Task: estimate the r²SCAN result for an In atom (neighbours O at 1.99, 2.12 and 2.20 Å; H at 1.81 Å; nearest metal Ga at 3.17 Å; 1.81 Å from the defect) at an O vacancy holding one H (charge +1; as H on metal; the missing O was bonded to 3 In and 1 Zn; nearest metals In at 2.1 Å, In at 2.3 Å, In at 2.4 Å, Zn at 2.4 Å and Zn at 3.0 Å) in InGaZnO4 (amorphous) (remark: not checked against measurements; a learned potential made the glass; without the cell's charged background, about 0.2 eV higher per unit of positive charge; with the core hole its sign may differ).
Answer: initial-state In 1s binding-energy shift (relative to its element's mean in the defect-free film) 0.29 eV and initial-state In 1s binding-energy shift (relative to the same atom without the defect) 0.36 eV

Task: estimate the r²SCAN result for an In atom (bonded to 5 O; 3.29 Å from the defect) at an O vacancy holding two H (charge +2; as one H on metal and a hydroxyl; the missing O was bonded to 3 In and 1 Zn; nearest metals Zn at 1.8 Å, In at 2.1 Å, In at 2.4 Å, In at 2.4 Å and Ga at 3.8 Å) in amorphous In-Ga-Zn oxide (In:Ga:Zn = 2:1:1) (remark: not checked against measurements; a learned potential made the glass; without the cell's charged background, about 0.2 eV higher per unit of positive charge; with the core hole its sign may differ).
Answer: initial-state In 1s binding-energy shift (relative to its element's mean in the defect-free film) 0.43 eV and initial-state In 1s binding-energy shift (relative to the same atom without the defect) 0.13 eV